{"formula": "gaseous CoCl2(NHMe2)", "case": "name: dichloro(dimethylamine)cobalt", "xc": "binary-encounter-Bethe (BEB) theory on G0W0 levels//ωB97X-D3(BJ)", "remark": "not checked against measurements", "σ_ion (total, electron impact, 10 eV) [Å²]": 0.00652, "σ_ion (total, electron impact, 12 eV) [Å²]": 0.601, "σ_ion (total, electron impact, 15 eV) [Å²]": 2.53, "σ_ion (total, electron impact, 20 eV) [Å²]": 6.22, "σ_ion (total, electron impact, 30 eV) [Å²]": 11.8, "σ_ion (total, electron impact, 50 eV) [Å²]": 16.7}
{"formula": "gaseous La(vinyl)Cl2", "case": "name: dichloro(vinyl)lanthanum", "xc": "binary-encounter-Bethe (BEB) theory on G0W0 levels//ωB97X-D3(BJ)", "remark": "not checked against measurements", "σ_ion (total, electron impact, 10 eV) [Å²]": 0.0437, "σ_ion (total, electron impact, 12 eV) [Å²]": 0.957, "σ_ion (total, electron impact, 15 eV) [Å²]": 3.88, "σ_ion (total, electron impact, 20 eV) [Å²]": 8.05, "σ_ion (total, electron impact, 30 eV) [Å²]": 13.4, "σ_ion (total, electron impact, 50 eV) [Å²]": 17.5}
{"formula": "gaseous AlMe3(OMe2)", "case": "name: (dimethyl ether)trimethylaluminium", "xc": "binary-encounter-Bethe (BEB) theory on G0W0 levels//ωB97X-D3(BJ)", "remark": "not checked against measurements", "σ_ion (total, electron impact, 10 eV) [Å²]": 0.240, "σ_ion (total, electron impact, 12 eV) [Å²]": 0.970, "σ_ion (total, electron impact, 15 eV) [Å²]": 3.29, "σ_ion (total, electron impact, 20 eV) [Å²]": 8.09, "σ_ion (total, electron impact, 30 eV) [Å²]": 15.0, "σ_ion (total, electron impact, 50 eV) [Å²]": 20.4}
{"formula": "gaseous NbCl3", "case": "name: niobium trichloride", "xc": "binary-encounter-Bethe (BEB) theory on G0W0 levels//ωB97X-D3(BJ)", "remark": "not checked against measurements", "σ_ion (total, electron impact, 10 eV) [Å²]": 0.209, "σ_ion (total, electron impact, 12 eV) [Å²]": 0.531, "σ_ion (total, electron impact, 15 eV) [Å²]": 2.60, "σ_ion (total, electron impact, 20 eV) [Å²]": 6.45, "σ_ion (total, electron impact, 30 eV) [Å²]": 11.2, "σ_ion (total, electron impact, 50 eV) [Å²]": 14.6}